compound, system, functional, remark, "Mo 3d5/2 BE (vs. EF, one-point calibration to experiment) [eV]", Mo 3d5/2 core-level shift with respect to the substrate line [eV]
adsorbate-free Mo(110), "surface Mo atom (bonded to 10 Mo, and to O and 2 N of the adsorbate; level with the adsorbate-free surface's top heavy atom) beside intact adsorbed N2O, at a coverage of 0.89/nm²", PBEsol ΔSCF on r2SCAN+rVV10 geometries, "at best metastable, as a reacted form is lower", 228.16, 0.27